formula, symmetry, case, method, remark, theoretical smallest direct gap [eV]
Sc2Ge2S5, "P-3m1, no. 164", -, LDA, -, 0.718
ordered LiTa0.5Nb0.5Se3, "R3, no. 146", -, HSE06@PBE, -, 1.350
ordered W0.5Mo0.5STe, -, freestanding sheet, LDA, -, 1.424
Cu2ZnSnS4, I-42m, +1.5% shear strain between [110] and [001], AM05, doubtful: the gap is so narrow that the bands may be crossed or inverted, 0.083